Calculated properties

- V₂S₅ [P2₁/m, No. 11]: TASK (remark: doubtful: so small a gap may close between the k-points) computed electronic band gap 0.1 eV
- SbBr3 [P-1], at 3 GPa: rVV10 unit-cell edge length a 6.462 Å, unit-cell parameter b 6.760 Å, c-axis length 6.761 Å, volumetric mass density 5.000 g/cc, average nearest-neighbour interatomic distance 2.827 Å, min. Br–1NN distance 2.824 Å; vs expt.: SbBr3 (phase not stated) at ambient pressure: density = 4.35 g/cm³ (298 K)
- NbPd2Al [P4/mmm]: r²SCAN+rVV10 E_f -0.6 eV atom⁻¹
- CdHgSe2 [Cm], +1.5% biaxial strain in the (001) plane: Stillinger-Weber (force field) volume 28 Å^3/atom
- Ac₄N₂Se₂O [Cm, No. 8]: DFT (r2SCAN) E_f -2.2 eV atom⁻¹
- Al₅Si [Cmmm, No. 65]: hybrid DFT (HSE06) (remark: doubtful: it includes the strain energy of another functional's geometry) E_f 0.1 eV atom⁻¹
- LaBiCu2O2Te2 [P4mm], on the lattice of LaYCu2O2Te2: DFT (r2SCAN) (remark: without LO-TO splitting) top zone-centre optical mode 407 cm^-1
- MgSnF6 [C2/m]: DFT (PBEsol) wavenumber of the lowest-lying optical phonon at the Brillouin zone centre (negative if imaginary) -32.47 cm^-1, direction-averaged optical dielectric constant 2.040, directionally averaged long-wavelength refractive index 1.428
- Ba₂TiSnO₆ [Fm3̄m, No. 225]: hybrid DFT (HSE06) computed lowest direct band-gap energy E_dir 4.535 eV
- LuTeF [R3̄m, No. 166]: hybrid DFT (HSE06) volumetric mass density 7.609 g/cc, average nearest-neighbour interatomic distance 2.670 Å, unit-cell edge length a 4.099 Å, c-axis length 28.94 Å, mean bond length between the Lu site and its 6 nearest neighbours 2.670 Å
- Ir₃In [Pm3̄m, No. 221]: hybrid DFT (HSE06) volume 15 Å^3/atom
- MgZn₂SbAs [C2/m, No. 12]: SevenNet-0 (machine-learned potential) G_VRH 11.18 GPa, E_Hill 31.25 GPa, maximum phonon frequency at Γ (simulation cell) 181.5 cm^-1, polycrystalline Poisson's ratio ν (Hill average) 0.398, longitudinal sound velocity vl (polycrystalline) 3.530 km/s, transverse acoustic velocity vT in polycrystalline form 1.454 km/s
- CsCl-type RuAl, biaxial ε∥ = +0.75%, (110) plane: DFT (LDA) wavenumber of the lowest-lying optical phonon at the Brillouin zone centre (negative if imaginary) 310.7 cm^-1
- TiCuAl₂ [Fm3̄m, No. 225]: PET-OMat-S (machine-learned potential) wavenumber of the lowest-lying optical phonon at the Brillouin zone centre (negative if imaginary) 148.5 cm^-1
- VRu2Mg [Fm-3m], at 10 GPa: DFT (PBEsol) D(E) averaged from about 0.2 eV below to about 0.2 eV above EF 0.850 states/eV per atom, mean magnitude of the group velocity on the Fermi surface 3.631 10⁵ m/s
- Fr2K2OBrCl [I4mm]: hybrid DFT (HSE06) volume 37 Å^3/atom
- Li₆AsBi [P6̄m2, No. 187]: DFT (PBEsol) computed electronic band gap 0.2 eV
- Rb3K3TeS2Se3 [R3], -0.75% uniaxial strain along [1-100]: DFT (r2SCAN) energy relative to the unstrained structure 0.145 meV per atom, uniaxial stress (+ tensile, − compressive) -0.163 GPa
- TaCu₂Ga₃ [P4/mmm, No. 123]: DFT (PBEsol) D(E) averaged from about 0.2 eV below to about 0.2 eV above EF 0.423 states/eV per atom, isotropically averaged Drude plasma energy 5.609 eV, intraband plasma energy for polarisation parallel to the basal plane 5.591 eV, Drude plasma energy ħω_p along the c axis 5.645 eV, direction-averaged ρλ 10.44 10⁻¹⁶ Ω m², resistivity–mean free path product in the basal plane 10.68 10⁻¹⁶ Ω m²
- Na₂BrCl [Cmmm, No. 65]: DFT (r2SCAN) (remark: doubtful: the cell and its end members may not have kept one structure) energy relative to the composition-weighted average of NaBr and NaCl in their P42/mnm forms 1.151 meV per atom
- InAlB2P4 [Pmm2]: DFT (r2SCAN) wavenumber of the lowest-lying optical phonon at the Brillouin zone centre (negative if imaginary) 92.74 cm^-1, Tr(κL)/3 at 300 K 32.55 W m⁻¹ K⁻¹, directionally averaged lattice thermal conductivity at 300 K without isotope scattering 33.00 W m⁻¹ K⁻¹
- BaAs₃ [C2/m, No. 12]: hybrid DFT (HSE06) E_f -0.7 eV atom⁻¹
- BaPtAu₄ [Cmmm, No. 65], under an applied pressure of 1 GPa: hybrid DFT (HSE06) volume 21 Å^3/atom
- L21 VNi₂Sn: DFT (r2SCAN) (remark: without LO-TO splitting) top zone-centre optical mode 217 cm^-1